DFT results

Crystal & Symmetry & Case & lab value & Method & Result \\
\hline
(001)-oriented rock-salt PbTe surface & - & 13.1 Å thick layer & bulk PbTe (Fm-3m): band gap = 0.31 eV (direct) & hybrid DFT (HSE06) & theoretical bandgap 1.62 eV \\
KVH$_3$ & Pm$\bar{3}$m, cubic & Mo$_\text{V}$, 1 out of 8 & - & DFT (r2SCAN) & length of lattice vector a 3.888 Å; mean distance between the dopant and its 6 nearest neighbours 1.927 Å; volumetric strain based on volume per atom 0.184 % \\
Be$_4$CuZn & F$\bar{4}$3m, cubic & - & - & DFT (PBE) & length of lattice vector a 6.097 Å \\
HfNb$_2$Zr$_3$Zn$_6$ & Cmm2, orthorhombic & - & - & DFT (PBEsol) & enthalpy of formation -0.13 eV/atom \\
Zn3CdTe4 & P-43m & - & - & DFT (LDA) & density 5.995 g/cc; mean nearest-neighbor separation 2.626 Å; length of lattice vector a 6.099 Å; avg. distance from Cd to its 4 NNs 2.742 Å; avg. distance from Zn to its 4 NNs 2.609 Å \\
MgCdO$_2$ & P$\bar{4}$m2, tetragonal & - & - & MACE-MPA-0+D3(BJ) (machine-learned potential) & V/N 14.1 A^3/atom \\
VO$_2$(R) & - & neutral Vac$_\text{V}$, supercell of 24 atoms & - & DFT (PBEsol) & avg. 1NN radial relaxation around the defect (+ outward, − inward) 0.116 Å; maximum displacement of a host atom from its unrelaxed position 0.303 Å \\
MgZn$_3$O$_4$ & P3m1, trigonal & Cu$_\text{Mg}$, 1 out of 4 & - & DFT (r2SCAN) & length of lattice vector a 3.252 Å; lattice parameter c 10.35 Å; mean distance between the dopant and its 4 nearest neighbours 1.980 Å; volumetric strain based on volume per atom -0.086 % \\
(11$\bar{2}$0)-oriented CdHgSeTe surface & R3m, rhombohedral & 9.1 Å thick layer & - & MACE-MPA-0+D3(BJ) (machine-learned potential) & E$_{surf}$ 0.30 J m-2 \\
(101)-oriented CuAl2-type Zr$_2$Rh surface & - & 10.5 Å thick layer & - & DFT (r2SCAN) & mean nearest-neighbor separation 2.682 Å; separation of the film's two opposite outermost atomic planes 9.012 Å; minimum nearest-neighbour distance 2.594 Å \\
Cs$_4$AgAu$_3$O$_4$ & Fmm2, orthorhombic & - & - & SevenNet-l3i5 (machine-learned potential) & V/N 28.6 A^3/atom \\
Zn$_5$SSe$_2$Te$_2$ & R3m, rhombohedral & - & - & SevenNet-0+D3(BJ) (machine-learned potential) & lowest zone-center optical phonon frequency (negative if imaginary) 30.18 1/cm \\